{"formula": "hexafluoroacetylacetone (enol) adsorbed on bare W(110)", "case": "non-dissociative adsorption, θ = 0.88 nm⁻²", "xc": "rev-vdW-DF2", "minimum O-W distance between adsorbate O and surface W [Å]": 2.01}